orthorhombic InNaBr4 [#19] by r2SCAN + spin-orbit coupling → magnitude of the valence-band spin splitting 29 meV, linear-in-k valence-band spin-splitting parameter 0.05 eV Å, spin splitting of the conduction band 0.00 meV
C15H13BrO3S [P21] by r2SCAN + spin-orbit coupling → magnitude of the valence-band spin splitting 0.00 meV, spin splitting of the conduction band 0.00 meV
trigonal Cr2MgSrO8 [#164] by r2SCAN + spin-orbit coupling → magnitude of the valence-band spin splitting 0.00 meV, linear-in-k valence-band spin-splitting parameter 0.00 eV Å, spin splitting of the conduction band 0.00 meV, conduction-band spin-splitting coefficient α 0.00 eV Å
Ga4SnTe7 [Pc] by r2SCAN + spin-orbit coupling → magnitude of the valence-band spin splitting 15 meV, linear-in-k valence-band spin-splitting parameter 0.41 eV Å, spin splitting of the conduction band 3 meV
orthorhombic LiKCsBr3 [#63] by r2SCAN + spin-orbit coupling → magnitude of the valence-band spin splitting 0.00 meV, linear-in-k valence-band spin-splitting parameter 0.00 eV Å, spin splitting of the conduction band 0.00 meV, conduction-band spin-splitting coefficient α 0.00 eV Å
C6H18N2O6P2 [P21/c] by r2SCAN + spin-orbit coupling → magnitude of the valence-band spin splitting 0.00 meV, linear-in-k valence-band spin-splitting parameter 0.00 eV Å, spin splitting of the conduction band 0.00 meV, conduction-band spin-splitting coefficient α 0.00 eV Å
cubic Sc2Pt2O7 [#227] by r2SCAN + spin-orbit coupling → magnitude of the valence-band spin splitting 0.00 meV, linear-in-k valence-band spin-splitting parameter 0.00 eV Å, spin splitting of the conduction band 0.00 meV, conduction-band spin-splitting coefficient α 0.00 eV Å
C4H14Cl2N2O [C2/c] by r2SCAN + spin-orbit coupling → magnitude of the valence-band spin splitting 0.00 meV, linear-in-k valence-band spin-splitting parameter 0.00 eV Å, spin splitting of the conduction band 0.00 meV, conduction-band spin-splitting coefficient α 0.00 eV Å